DFT results

Calculations on an isolated sheet of Re2S3Se with DFT-PBEsol (remark: doubtful: the cells may differ in a second way, such as a distortion that only some of them made, so their differences needn't come from the stated change) yield a ΔH_f of -0.39 eV per atom.
Calculations on Co6MoTi (P-6m2, hexagonal) with DFT-r2SCAN yield a ΔH_f of 0.01 eV per atom.
Calculations on LuInSi2O7 (C2) with DFT-PBE yield a ΔH_f of -2.72 eV per atom.
Calculations on Sn2CdMgPbS5 (I4mm, tetragonal) with PET-OMAD-S (machine-learned potential) yield a ΔH_f of -0.66 eV per atom.
With DFT-PBE, we obtain for Nb7HfN8 (P2/m, monoclinic) (remark: doubtful: it includes the strain energy of another functional's geometry) a ΔH_f of -1.10 eV per atom.
Calculations on Mg3Se2Te (P63mc, hexagonal) with DFT-r2SCAN yield a ΔH_f of -1.31 eV per atom.
With DFT (LDA), we obtain for InSbSe3 (R3m) a ΔH_f of -0.38 eV per atom.
Calculations on CuPr2S4 (I4/mmm, tetragonal) with DFT-PBEsol yield a ΔH_f of -1.45 eV per atom.
Calculations on Al2GaInO6 (Cm, monoclinic) with MACE-MPA-0 (machine-learned potential) yield a ΔH_f of -2.46 eV per atom.
With DFT-PBEsol, we obtain for TaSi5C6 (P3m1) a ΔH_f of -0.13 eV per atom.
With SCAN, we obtain for Sn2Ru3 (R-3m, rhombohedral) (remark: doubtful: it includes the strain energy of another functional's geometry) a ΔH_f of 0.08 eV per atom.
With DFT (LDA), we obtain for Zn3HgS2Te2 (P3m1, trigonal) (remark: doubtful: it includes the strain energy of another functional's geometry) a ΔH_f of -0.45 eV per atom.
With LAK, we obtain for NbTaP2 (C2, monoclinic) (remark: doubtful: it includes the strain energy of another functional's geometry) a ΔH_f of -0.98 eV per atom.
Calculations on Pt3Pd (R-3m, rhombohedral) with DFT-PBEsol yield a ΔH_f of -0.02 eV per atom.
Calculations on HgSnSeTe (R3m, rhombohedral) with DFT (LDA) yield a ΔH_f of -0.28 eV per atom.
With PBE+U, we obtain for Co3Ca2NaO6 (Fmmm, orthorhombic) a ΔH_f of -1.87 eV per atom.
With DFT-r2SCAN, we obtain for MoSeTe (P-6m2, hexagonal) (remark: doubtful: it includes the strain energy of another functional's geometry) a ΔH_f of -0.47 eV per atom.
Calculations on Pt5Pd (P-6m2, hexagonal) with DFT-PBE yield a ΔH_f of 0.04 eV per atom.
With DFT-r2SCAN, we obtain for WN (P63mc, hexagonal) a ΔH_f of -0.13 eV per atom. When WN (phase not stated) is measured, the formation enthalpy is -0.124 eV/atom.
With DFT-PBE, we obtain for Tc4MgO8 (R-3m, rhombohedral) (remark: doubtful: it includes the strain energy of another functional's geometry) a ΔH_f of -1.44 eV per atom.
Calculations on InLiO2 (R-3m, rhombohedral) with DFT (LDA) (remark: doubtful: it includes the strain energy of another functional's geometry) yield a ΔH_f of -1.87 eV per atom.
With PET-OMAD-S (machine-learned potential), we obtain for HfGe4SiN8 (R3m) a ΔH_f of -0.48 eV per atom.
With SevenNet-l3i5 (machine-learned potential), we obtain for Cd6SSe5 (R3, rhombohedral) a ΔH_f of -0.63 eV per atom.
Calculations on AlIn2NAs2 (Imm2, orthorhombic) with DFT-PBE yield a ΔH_f of -0.13 eV per atom.